Relaxed structures from a DFT study of Al(C2H5)3 adsorbed on Al/Co-terminated CoAl(110) precovered with 4.4 C2H5 per nm²

They can include metastable forms and reference structures, such as a clean host or a free molecule. Learned potentials proposed many of the starting structures, and made any amorphous part.

A slab (Al33C14Co32H35), relaxed in rev-vdW-DF2 with the first 32 atoms held:
114
Lattice="9.8332 0 0 -3.2777 9.2708 0 0 0 27.5" pbc="T T F"
Al 0 0 6
Co 2.458 0 6
Al 4.917 0 6
Co 7.375 0 6
Co -0.819 2.318 6
Al 1.639 2.318 6
Co 4.097 2.318 6
Al 6.555 2.318 6
Al -1.639 4.635 6
Co 0.819 4.635 6
Al 3.278 4.635 6
Co 5.736 4.635 6
Co -2.458 6.953 6
Al 0 6.953 6
Co 2.458 6.953 6
Al 4.917 6.953 6
Co 0.819 1.159 8.007
Al 3.278 1.159 8.007
Co 5.736 1.159 8.007
Al 8.194 1.159 8.007
Al 0 3.477 8.007
Co 2.458 3.477 8.007
Al 4.917 3.477 8.007
Co 7.375 3.477 8.007
Co -0.819 5.794 8.007
Al 1.639 5.794 8.007
Co 4.097 5.794 8.007
Al 6.555 5.794 8.007
Al -1.639 8.112 8.007
Co 0.819 8.112 8.007
Al 3.278 8.112 8.007
Co 5.736 8.112 8.007
Co 2.452 0.002 10.013
Co -0.813 2.308 10.001
Al 1.639 2.313 9.998
Co 4.108 2.307 9.987
Al 6.559 2.312 10.003
Al -1.639 4.638 10.04
Co 0.819 4.635 9.992
Al 3.277 4.631 10.04
Co 5.734 4.632 10
Co -2.459 6.971 10.009
Al -0.002 6.959 10.007
Co 2.454 6.961 10.005
Al 4.917 6.957 10.005
Al 1.646 9.264 10.045
Co 4.1 9.268 10.016
Al 0 -0.001 10.054
Al 3.373 1.125 12.018
Co 5.784 1.24 12.022
Co 0.857 1.257 12.027
Co 2.343 3.337 12.027
Co 7.282 3.404 12.013
Al -0.092 3.537 12.023
Al 4.801 3.524 12.025
Al 1.736 5.709 12.014
Al 6.649 5.738 12.012
Co -0.728 5.861 12.021
Co 4.189 5.86 12.014
Co 0.79 8.019 12.018
Co 5.699 8.027 12.023
Al 8.253 1.138 12.058
Al 3.223 8.127 12.073
Al -1.69 8.153 12.089
H 1.133 1.385 13.727
C 7.008 2.055 13.676
C 2.012 2.175 13.712
C 4.427 7.19 13.692
C -0.452 7.291 13.685
H 5.963 1.608 13.831
H 6.819 3.14 13.906
H 4.634 6.099 13.888
H -0.403 6.165 13.852
H 0.629 7.603 13.854
H 5.458 7.653 13.859
H 2.853 1.548 14.103
H 8.561 0.663 14.538
H 0.767 3.699 14.716
H 2.985 8.602 14.67
C 7.93 1.534 14.797
H -2.334 7.647 14.797
C 3.496 7.641 14.843
C 1.668 3.094 14.908
C -1.258 7.863 14.875
H 2.707 6.887 14.99
H -1.145 8.954 14.953
H 8.618 2.329 15.12
H 2.494 3.796 15.096
H 7.4 4.917 15.367
H 5.226 3.608 15.641
H 7.333 1.178 15.667
H 6.065 6.021 15.734
H 1.5 2.508 15.832
H -0.903 7.428 15.825
H 4.058 7.729 15.791
H 4.629 0.575 15.854
C 6.655 5.181 16.138
C 5.783 3.979 16.525
C 4.393 0.664 16.929
H 3.716 1.528 17.031
H 7.219 5.572 17.001
H -0.312 0.909 17.155
H 4.987 4.305 17.225
H 0.538 9.036 17.204
Al 6.723 2.464 17.388
H -0.735 3.422 17.456
H 3.019 9.204 17.706
C 5.662 0.835 17.782
C -0.436 1.375 18.148
C 8.57 2.67 18.073
H 0.577 1.542 18.548
H 8.915 0.622 18.79
H 5.381 0.884 18.852
H 8.516 3.127 19.08

A slab (Al33C14Co32H35), relaxed in rev-vdW-DF2 with the first 32 atoms held:
114
Lattice="9.8332 0 0 -3.2777 9.2708 0 0 0 27.5" pbc="T T F"
Al 0 0 6
Co 2.458 0 6
Al 4.917 0 6
Co 7.375 0 6
Co -0.819 2.318 6
Al 1.639 2.318 6
Co 4.097 2.318 6
Al 6.555 2.318 6
Al -1.639 4.635 6
Co 0.819 4.635 6
Al 3.278 4.635 6
Co 5.736 4.635 6
Co -2.458 6.953 6
Al 0 6.953 6
Co 2.458 6.953 6
Al 4.917 6.953 6
Co 0.819 1.159 8.007
Al 3.278 1.159 8.007
Co 5.736 1.159 8.007
Al 8.194 1.159 8.007
Al 0 3.477 8.007
Co 2.458 3.477 8.007
Al 4.917 3.477 8.007
Co 7.375 3.477 8.007
Co -0.819 5.794 8.007
Al 1.639 5.794 8.007
Co 4.097 5.794 8.007
Al 6.555 5.794 8.007
Al -1.639 8.112 8.007
Co 0.819 8.112 8.007
Al 3.278 8.112 8.007
Co 5.736 8.112 8.007
Co 2.448 0.003 10.012
Al 4.915 0.001 10.038
Co 7.386 -0.001 10.006
Al 1.637 2.317 10.002
Co 4.106 2.316 9.992
Al 6.558 2.314 10.005
Co 9.017 2.304 10.008
Al -1.639 4.635 10.04
Co 0.821 4.64 10
Al 3.275 4.636 10.049
Co 5.732 4.632 9.993
Co -2.461 6.966 10.008
Al -0.004 6.958 10.01
Co 2.448 6.954 9.992
Al 4.916 6.956 10.005
Al 0 0 10.055
Al 3.369 1.127 12.017
Co 0.852 1.255 12.031
Co 5.77 1.262 12.018
Co 2.338 3.333 12.043
Co 7.277 3.414 12.016
Al -0.092 3.538 12.02
Al 4.792 3.561 12.036
Al 1.758 5.718 12.044
Al 6.634 5.735 12.005
Co -0.736 5.86 12.025
Co 0.776 8.019 12.023
Co 5.686 8.026 12.034
Al 3.182 8.162 12.002
Al 8.241 1.122 12.078
Co 4.208 5.948 12.055
Al -1.693 8.155 12.082
H 1.142 1.348 13.728
C 7.006 2.002 13.686
C 1.981 2.182 13.729
C -0.471 7.282 13.685
H 5.471 7.885 13.742
H -0.451 6.146 13.83
C 4.731 6.964 13.773
H 5.933 1.692 13.886
H 6.966 3.128 13.852
H 0.606 7.559 13.894
H 2.841 1.592 14.134
H 3.843 7.441 14.237
H 6.288 5.602 14.573
H 8.934 1.625 14.726
H 0.63 3.633 14.701
H -2.386 7.786 14.702
C 7.857 1.426 14.837
H 7.747 0.331 14.911
C 1.569 3.095 14.907
C 5.324 6.053 14.868
C -1.3 7.854 14.86
H -1.059 8.915 15.024
H 2.342 3.856 15.09
H 4.636 5.221 15.078
H 1.963 8.767 15.29
H 7.561 1.895 15.799
H 1.434 2.514 15.839
H 5.493 6.603 15.814
H -1.069 7.315 15.795
H 5.2 2.91 15.92
H 1.256 6.43 15.919
H 2.985 6.594 16.263
C 1.893 8.502 16.366
C 1.99 6.977 16.538
H 9.709 0.174 16.612
H 0.885 8.849 16.662
H 3.943 2.137 16.895
C 4.838 2.778 16.954
Al 6.491 0.336 17.349
H 4.501 3.77 17.303
H 1.815 6.675 17.583
C 9.491 0.255 17.689
H 4.95 7.755 17.772
H -0.368 1.33 17.931
C 5.917 2.163 17.863
H 6.783 2.844 17.943
C 4.892 8.822 18.054
H -2.755 9.095 18.221
H 5.525 2.093 18.897
H 4.785 8.818 19.157

A slab (Al33C14Co32H35), relaxed in rev-vdW-DF2 with the first 32 atoms held:
114
Lattice="9.8332 0 0 -3.2777 9.2708 0 0 0 27.5" pbc="T T F"
Al 0 0 6
Co 2.458 0 6
Al 4.917 0 6
Co 7.375 0 6
Co -0.819 2.318 6
Al 1.639 2.318 6
Co 4.097 2.318 6
Al 6.555 2.318 6
Al -1.639 4.635 6
Co 0.819 4.635 6
Al 3.278 4.635 6
Co 5.736 4.635 6
Co -2.458 6.953 6
Al 0 6.953 6
Co 2.458 6.953 6
Al 4.917 6.953 6
Co 0.819 1.159 8.007
Al 3.278 1.159 8.007
Co 5.736 1.159 8.007
Al 8.194 1.159 8.007
Al 0 3.477 8.007
Co 2.458 3.477 8.007
Al 4.917 3.477 8.007
Co 7.375 3.477 8.007
Co -0.819 5.794 8.007
Al 1.639 5.794 8.007
Co 4.097 5.794 8.007
Al 6.555 5.794 8.007
Al -1.639 8.112 8.007
Co 0.819 8.112 8.007
Al 3.278 8.112 8.007
Co 5.736 8.112 8.007
Al 0 0.003 10.021
Co 2.466 0.009 9.993
Al 4.924 0.007 10.034
Co 7.368 0.007 9.996
Al 1.648 2.319 9.975
Co 4.105 2.306 10.009
Co 9.004 2.309 9.97
Co 0.831 4.638 9.985
Al 3.286 4.631 10.05
Co 5.728 4.646 10.004
Al -1.643 4.663 10.025
Co 2.456 6.946 9.996
Al -0.007 6.951 10.022
Co 7.363 6.953 10.011
Al 6.54 2.309 10.055
Al 4.912 6.949 10.074
Co 0.87 1.231 11.936
Al -0.083 3.506 11.941
Co 0.814 8.117 11.934
Co 2.39 3.405 11.967
Co 7.391 3.509 11.973
Al -1.642 8.138 12.026
Al 3.281 8.116 12.024
Co 5.789 8.182 12.034
Al 3.33 1.147 12.106
Co 5.743 1.147 12.139
Al 8.207 1.17 12.063
Al 4.93 3.489 12.068
Al 1.639 5.755 12.051
Co 4.063 5.767 12.105
Al 6.557 5.797 12.112
Co -0.768 5.87 12.084
H 0.861 1.7 13.627
C 1.967 2.038 13.574
H 1.85 3.171 13.704
C 0.245 5.882 13.915
C 5.381 8.897 13.914
H 1.302 5.529 14.034
H 8.481 0.71 14.108
C 3.754 6.049 14.121
C 5.884 1.409 14.213
H 0.659 8.002 14.186
H 4.431 8.455 14.242
H 6.927 1.753 14.323
Al 7.806 3.816 14.316
H 4.7 6.537 14.381
H 2.979 6.806 14.353
H 5.289 2.308 14.456
H -0.227 5.066 14.496
C 0.164 7.168 14.728
H -2.433 9.01 14.741
H 2.805 0.474 14.866
C 2.578 1.546 14.893
H 4.311 4.099 14.923
H 6.643 7.424 14.916
H -0.878 7.462 14.906
C 6.449 8.502 14.935
H 2.571 4.395 14.963
H -0.146 2.027 15.119
H 3.5 2.086 15.126
C 3.55 4.878 15.073
H 2.821 8.674 15.129
H 6.016 5.511 15.228
C 5.67 0.392 15.338
H 4.615 0.233 15.575
C -0.804 2.777 15.574
H 1.881 1.713 15.733
C 6.845 4.945 15.665
H 0.669 7.072 15.709
H 7.583 5.708 15.983
H 6.13 8.768 15.962
H 8.269 2.181 16.119
H 3.626 5.211 16.126
H 0.895 4.046 16.156
H 6.151 0.757 16.265
C -0.002 3.592 16.602
H 5.643 3.381 16.653
C 6.349 4.188 16.91
H -0.59 4.417 17.035
H 0.343 2.968 17.445
H 7.174 3.721 17.466
H 5.826 4.858 17.613

A slab (Al33C14Co32H35), relaxed in rev-vdW-DF2 with the first 32 atoms held:
114
Lattice="9.8332 0 0 -3.2777 9.2708 0 0 0 27.5" pbc="T T F"
Al 0 0 6
Co 2.458 0 6
Al 4.917 0 6
Co 7.375 0 6
Co -0.819 2.318 6
Al 1.639 2.318 6
Co 4.097 2.318 6
Al 6.555 2.318 6
Al -1.639 4.635 6
Co 0.819 4.635 6
Al 3.278 4.635 6
Co 5.736 4.635 6
Co -2.458 6.953 6
Al 0 6.953 6
Co 2.458 6.953 6
Al 4.917 6.953 6
Co 0.819 1.159 8.007
Al 3.278 1.159 8.007
Co 5.736 1.159 8.007
Al 8.194 1.159 8.007
Al 0 3.477 8.007
Co 2.458 3.477 8.007
Al 4.917 3.477 8.007
Co 7.375 3.477 8.007
Co -0.819 5.794 8.007
Al 1.639 5.794 8.007
Co 4.097 5.794 8.007
Al 6.555 5.794 8.007
Al -1.639 8.112 8.007
Co 0.819 8.112 8.007
Al 3.278 8.112 8.007
Co 5.736 8.112 8.007
Al 0.005 0 10.003
Co 7.374 0 9.99
Co -0.81 2.317 10.004
Al 1.633 2.324 10.045
Co 4.083 2.326 9.987
Al 6.55 2.317 10.04
Al -1.634 4.636 10.004
Co 0.819 4.638 10.018
Al 3.271 4.638 10.007
Co 5.734 4.633 10.001
Co -2.442 6.955 10.004
Co 2.447 6.954 10.005
Al 4.918 6.953 10.04
Co -0.815 9.267 10.011
Al 1.635 9.269 9.996
Al 0.002 6.95 10.055
Co 5.641 1.006 12.022
Co 0.744 1.098 12.012
Al 3.215 1.239 12.019
Al 8.081 1.222 12.009
Al 5 3.387 12.03
Co 2.523 3.55 12.023
Co 7.406 3.586 12.011
Co -0.888 5.728 12.021
Co 4.065 5.686 12.017
Al 6.473 5.864 12.017
Al 3.365 8.049 12.021
Co 0.899 8.181 12.023
Co 5.769 8.224 12.014
Al 0.037 3.429 12.069
Al 1.598 5.845 12.081
Al -1.587 8.07 12.068
C 4.638 0.316 13.704
C -1.229 4.229 13.696
C 2.855 5.005 13.692
H 0.953 8.478 13.725
C -2.827 8.95 13.674
H 0.445 0.808 13.838
H 2.806 3.875 13.86
H 7.505 4.042 13.877
H 3.944 5.216 13.897
H -1.146 5.347 13.895
H 5.924 8.671 13.872
H 3.747 0.876 14.09
H 0.592 3.345 14.666
H 0.993 5.783 14.672
H 3.225 8.98 14.716
C -0.493 3.46 14.822
C 2.078 5.697 14.841
C -2.016 8.336 14.833
H -0.934 8.526 14.774
C 5.621 0.343 14.897
H 8.919 2.446 14.901
H -2.14 7.241 14.859
H 2.461 6.718 14.982
H 5.988 1.367 15.066
H 5.255 6.488 15.413
H -0.633 3.956 15.798
H 4.891 4.017 15.755
H 6.631 4.348 15.83
H 2.222 5.152 15.791
H -2.348 8.781 15.796
H 1.857 9.268 15.829
H 8.568 0.509 16.312
C 5.67 4.555 16.327
C 5.395 6.065 16.43
H -0.962 5.865 16.721
H 4.424 6.237 16.931
H -0.038 8.218 17.131
H 5.722 4.082 17.32
Al 6.773 7.163 17.34
C 8.326 0.311 17.37
H 4.148 8.947 17.372
C -1.236 6.442 17.624
H 8.042 1.279 17.817
C -0.133 7.469 17.933
H 0.859 7.001 18.052
C 6.219 8.906 18.106
H 0.53 0.32 18.154
H -1.276 5.685 18.43
H -0.343 8.025 18.86
H 5.938 8.738 19.164

A slab (Al33C14Co32H35), relaxed in rev-vdW-DF2 with the first 32 atoms held:
114
Lattice="9.8332 0 0 -3.2777 9.2708 0 0 0 27.5" pbc="T T F"
Al 0 0 6
Co 2.458 0 6
Al 4.917 0 6
Co 7.375 0 6
Co -0.819 2.318 6
Al 1.639 2.318 6
Co 4.097 2.318 6
Al 6.555 2.318 6
Al -1.639 4.635 6
Co 0.819 4.635 6
Al 3.278 4.635 6
Co 5.736 4.635 6
Co -2.458 6.953 6
Al 0 6.953 6
Co 2.458 6.953 6
Al 4.917 6.953 6
Co 0.819 1.159 8.007
Al 3.278 1.159 8.007
Co 5.736 1.159 8.007
Al 8.194 1.159 8.007
Al 0 3.477 8.007
Co 2.458 3.477 8.007
Al 4.917 3.477 8.007
Co 7.375 3.477 8.007
Co -0.819 5.794 8.007
Al 1.639 5.794 8.007
Co 4.097 5.794 8.007
Al 6.555 5.794 8.007
Al -1.639 8.112 8.007
Co 0.819 8.112 8.007
Al 3.278 8.112 8.007
Co 5.736 8.112 8.007
Al -0.004 0.009 10.027
Co 2.471 0.003 10.018
Al 1.642 2.315 9.978
Co 4.102 2.295 10.02
Co 9 2.323 9.974
Co 0.817 4.634 9.971
Al 3.28 4.628 10.038
Co 5.715 4.647 9.991
Al 8.182 4.658 10.013
Co -2.454 6.954 9.992
Al -0.001 6.958 10.015
Co 2.453 6.96 9.997
Co 4.103 9.269 10.004
Al 4.924 0.003 10.067
Al 6.538 2.312 10.06
Al 4.911 6.959 10.063
Co 0.801 1.274 11.94
Co 2.365 3.421 11.956
Al -0.107 3.543 11.976
Co 7.359 3.553 11.987
Al 1.66 5.744 11.988
Al 6.534 5.807 12.034
Co 0.776 8.078 12.002
Al -1.706 8.152 12.029
Co 5.757 8.186 12.037
Al 3.316 1.137 12.131
Al 8.189 1.217 12.061
Al 4.904 3.491 12.065
Co 4.06 5.78 12.073
Co -0.787 5.887 12.052
Al 3.282 8.125 12.051
Co 5.759 1.173 12.163
C 2.018 2.02 13.578
H 1.925 3.173 13.645
H 0.909 1.704 13.654
H 1.024 7.882 13.816
C 6.633 7.911 13.907
C -0.334 6.07 14.019
C 3.632 6.18 14.043
H -2.103 8.069 14.064
C 6.097 1.374 14.216
H 6.533 6.857 14.226
H 3.006 7.071 14.229
H 0.232 5.188 14.349
H 7.179 1.576 14.35
Al 7.673 3.88 14.371
H 4.634 6.5 14.353
H 5.602 2.329 14.471
H -1.304 6.013 14.553
C 0.363 7.312 14.554
H 9.444 0.577 14.799
H 2.089 4.824 14.845
H 3.73 4.173 14.904
H -0.349 8.051 14.942
C 2.584 1.645 14.959
H 0.21 2.913 15.008
C 3.143 5.096 15.004
H 4.888 8.641 14.997
C 5.975 8.782 14.976
H 2.495 0.568 15.145
H 3.639 1.924 15.054
H 2.948 8.657 15.137
C 5.744 0.359 15.299
H 5.605 5.293 15.325
H 4.669 0.178 15.375
H 1.07 7.083 15.371
C -0.699 3.162 15.573
C 6.458 4.744 15.733
H 2.03 2.158 15.765
H 8.756 2.189 15.939
H 6.36 8.532 15.984
H 3.234 5.435 16.054
H 7.104 5.511 16.204
H 6.084 0.724 16.286
H 5.158 3.129 16.463
H 0.095 4.999 16.504
C 5.962 3.784 16.83
C -0.309 4.016 16.792
H 6.758 3.125 17.21
H 0.464 3.521 17.405
H -1.166 4.207 17.453
H 5.555 4.332 17.697

A slab (Al33C14Co32H35), relaxed in rev-vdW-DF2 with the first 32 atoms held:
114
Lattice="9.8332 0 0 -3.2777 9.2708 0 0 0 27.5" pbc="T T F"
Al 0 0 6
Co 2.458 0 6
Al 4.917 0 6
Co 7.375 0 6
Co -0.819 2.318 6
Al 1.639 2.318 6
Co 4.097 2.318 6
Al 6.555 2.318 6
Al -1.639 4.635 6
Co 0.819 4.635 6
Al 3.278 4.635 6
Co 5.736 4.635 6
Co -2.458 6.953 6
Al 0 6.953 6
Co 2.458 6.953 6
Al 4.917 6.953 6
Co 0.819 1.159 8.007
Al 3.278 1.159 8.007
Co 5.736 1.159 8.007
Al 8.194 1.159 8.007
Al 0 3.477 8.007
Co 2.458 3.477 8.007
Al 4.917 3.477 8.007
Co 7.375 3.477 8.007
Co -0.819 5.794 8.007
Al 1.639 5.794 8.007
Co 4.097 5.794 8.007
Al 6.555 5.794 8.007
Al -1.639 8.112 8.007
Co 0.819 8.112 8.007
Al 3.278 8.112 8.007
Co 5.736 8.112 8.007
Co 2.446 0.019 10.02
Al 4.901 0.001 9.987
Co -0.815 2.318 10.009
Al 1.646 2.33 10.048
Co 4.094 2.327 10.013
Al 6.572 2.299 10.029
Al -1.621 4.61 10.034
Co 0.837 4.639 10.007
Co 5.739 4.628 10
Al 3.298 4.661 10.014
Co -2.451 6.947 9.998
Co 2.446 6.95 9.981
Al 4.918 6.919 10.003
Al -0.005 6.97 10.03
Co 4.111 9.25 9.987
Al -3.265 9.261 10.052
Co 5.782 1.019 11.945
Al 8.239 1.097 12.027
Al 5.022 3.417 12.016
Co 2.622 3.555 11.985
Al 6.665 5.717 11.987
Co -0.78 5.774 12.008
Al 1.604 5.84 12.028
Al 3.319 8.033 11.954
Co 5.721 7.954 11.999
Co 0.901 8.14 12.001
Co 0.874 1.186 12.057
Al 3.284 1.178 12.096
Co 7.387 3.372 12.074
Al 0.017 3.462 12.082
Al -1.616 8.092 12.088
Co 4.115 5.762 12.24
C 4.495 0.354 13.634
H 2.41 3.793 13.618
H 5.587 0.677 13.716
C 2.934 4.844 13.739
C 4.775 7.118 13.742
H 5.702 7.849 13.677
H 1.302 8.494 13.772
C 6.5 3.489 13.945
C 0.652 1.854 14.003
H 5.417 3.213 14.016
H 2.038 5.467 14.009
H 0.079 2.798 14.157
H 1.663 2.134 14.326
H 6.486 4.54 14.294
H 5.258 6.277 14.261
Al -0.884 5.711 14.355
H 3.696 8.868 14.513
H 8.93 0.51 14.786
C 3.867 7.816 14.775
C 3.844 0.843 14.944
H 7.05 1.581 14.864
H 2.879 7.342 14.865
C 0.107 0.864 15.027
H 3.742 1.937 14.979
H 6.944 7.314 15
H 2.843 0.409 15.074
C 7.13 2.656 15.063
H 4.609 4.294 15.107
C 3.578 4.651 15.137
H -2.531 9.248 15.084
H 8.195 2.882 15.191
H 1.022 4.16 15.448
C -2.129 6.75 15.549
H 2.997 3.929 15.734
H 3.574 5.588 15.703
H 4.454 0.541 15.816
C 0.245 4.85 15.795
H 4.337 7.809 15.774
H -1.43 7.525 15.933
H 0.066 1.315 16.038
H 6.634 2.855 16.033
H 1.451 6.654 16.23
H -0.459 4.219 16.37
H 6.282 5.325 16.429
C 7.049 6.048 16.748
C 0.847 5.895 16.755
H 0.064 6.445 17.298
H 7.777 5.488 17.355
H 6.55 6.764 17.425
H 1.503 5.435 17.514

A slab (Al33C14Co32H35), relaxed in rev-vdW-DF2 with the first 32 atoms held:
114
Lattice="9.8332 0 0 -3.2777 9.2708 0 0 0 32.5" pbc="T T F"
Al 0 0 6
Co 2.458 0 6
Al 4.917 0 6
Co 7.375 0 6
Co -0.819 2.318 6
Al 1.639 2.318 6
Co 4.097 2.318 6
Al 6.555 2.318 6
Al -1.639 4.635 6
Co 0.819 4.635 6
Al 3.278 4.635 6
Co 5.736 4.635 6
Co -2.458 6.953 6
Al 0 6.953 6
Co 2.458 6.953 6
Al 4.917 6.953 6
Co 0.819 1.159 8.007
Al 3.278 1.159 8.007
Co 5.736 1.159 8.007
Al 8.194 1.159 8.007
Al 0 3.477 8.007
Co 2.458 3.477 8.007
Al 4.917 3.477 8.007
Co 7.375 3.477 8.007
Co -0.819 5.794 8.007
Al 1.639 5.794 8.007
Co 4.097 5.794 8.007
Al 6.555 5.794 8.007
Al -1.639 8.112 8.007
Co 0.819 8.112 8.007
Al 3.278 8.112 8.007
Co 5.736 8.112 8.007
Co 2.45 0.004 9.997
Al 4.918 0.016 10.033
Co 7.39 0.01 10.029
Al 9.828 0.002 10.017
Al 1.645 2.326 10.029
Co 4.109 2.315 10.022
Co 9 2.315 10.025
Al -1.641 4.642 9.988
Co 0.813 4.623 9.997
Al 3.265 4.638 10.003
Co 5.718 4.638 9.988
Co -2.456 6.96 9.988
Al -0.018 6.958 10.017
Co 2.45 6.959 9.986
Al 4.899 6.971 10.046
Al 6.564 2.323 10.053
Co 0.764 1.191 11.919
Co 0.781 8.149 11.945
Co 5.695 1.23 12.045
Co 2.438 3.58 12.009
Co 7.346 3.647 11.958
Co -0.932 5.776 11.988
Co 3.954 5.769 12.01
Al 1.507 5.864 12.006
Al 6.43 5.884 11.979
Al 3.272 8.109 12.035
Co 5.778 8.211 12.043
Al 3.221 1.19 12.086
Al 0.002 3.471 12.089
Al 4.905 3.517 12.068
Al -1.659 8.098 12.113
Al 8.11 1.187 12.217
C -1.206 4.358 13.662
C 3.669 4.352 13.669
H 5.648 1.485 13.83
H 2.588 4.019 13.816
H 7.545 4.057 13.819
H -1.246 5.479 13.84
H 3.592 5.477 13.833
C 6.743 1.185 13.954
C 6.618 8.204 13.979
H -2.118 8.337 14.177
H 7.148 2.095 14.42
H 6.224 9.155 14.372
H 3.356 8.314 14.525
H 6.637 6.089 14.596
H -0.262 2.677 14.77
C -0.396 3.77 14.845
H 5.527 3.939 14.818
C 4.439 3.783 14.884
H 0.61 4.214 14.897
H 5.096 6.909 14.88
C 6.184 7.052 14.895
C 6.768 0.043 14.975
H 4.262 2.702 14.984
H 7.718 0.019 15.53
H 5.954 0.157 15.714
H -0.905 3.984 15.801
H 4.097 4.266 15.816
H 6.495 7.234 15.942
H 4.288 6.792 17.464
H 1.808 7.038 17.946
C 3.885 6.641 18.48
H 2.677 8.451 18.473
H 3.779 5.554 18.627
C 2.55 7.373 18.696
H -0.941 7.571 18.702
H -0.288 9.194 18.934
H 4.657 6.982 19.187
C -0.844 8.387 19.436
H -1.86 8.767 19.632
Al 1.713 7.246 20.485
C -0.132 7.918 20.716
H -0.73 7.134 21.218
H -0.103 8.742 21.454
H 3.102 5.491 21.697
C 2.703 6.474 22.01
H 3.61 7.089 22.169
H 1.046 5.683 23.213
C 1.926 6.334 23.329
H 1.553 7.306 23.686
H 2.54 5.906 24.137
